Calculated properties

PBEsol on HSE06 geometries gives S replacing O in wurtzite ZnO in P6$_{3}$mc, No. 186 (charge +1, spin 1/2, about C1 symmetry, nucleus: Zn with 3 O at 1.95 to 1.96 Å and 1 S at 2.26 Å, 2.26 Å from the atom with the most spin) (remark: this charge is never the stable one; not fully relaxed; probably depends on the cell's size; sensitive to the k-mesh) a quadrupole coupling constant of ⁶⁷Zn of 10.4 MHz and an integrated spin magnetization in the atom's Voronoi volume of 0.007 electrons.

hybrid DFT (HSE06) gives C replacing O paired with Zn replacing Al in alpha-Al$_{2}$O$_{3}$ (charge 0, spin 1/2, about C1 symmetry, nucleus: Zn with 4 O at 1.93 to 2.11 Å, part of the defect, 2.46 Å from the atom with the most spin) (remark: this charge is never the stable one) a quadrupole coupling constant of ⁶⁷Zn of 19.4 MHz, a η$_{EFG}$ of 0.22, an integrated spin magnetization in the atom's Voronoi volume of 0.033 electrons, a p-projected spin magnetization within the atom's PAW sphere of 0.005 electrons and a N$_{d}$↑ − N$_{d}$↓ in the atom's PAW sphere of 0.017 electrons.

r2SCAN on HSE06 geometries predicts that N replacing O paired with an In vacancy in ZnGaInO$_{4}$ in P2/m, No. 10 (Ga and Zn ordered in rows, charge -1, spin 1/2, on the In site with 6 O at a mean 2.19 Å and the O site with 1 Ga and 3 In at a mean 2.15 Å, about C1 symmetry, nucleus: Zn with 4 O at 1.93 to 2.10 Å, 2.92 Å from the atom with the most spin) (remark: this charge is never the stable one) has a quadrupole coupling constant of ⁶⁷Zn of 20.4 MHz and an integrated spin magnetization in the atom's Voronoi volume of 0.001 electrons.

DD-PBE0 on HSE06 geometries predicts that a Zn substitutional paired with an interstitial Co atom in diamond cubic Si (charge -1, spin 1, about C3v symmetry, nucleus: Zn with 4 Si at 2.30 to 2.43 Å and 1 Co at 2.40 Å, part of the defect, 2.4 Å from the atom with the most spin) has a quadrupole coupling constant of ⁶⁷Zn of -26.2 MHz and an integrated spin magnetization in the atom's Voronoi volume of 0.077 electrons.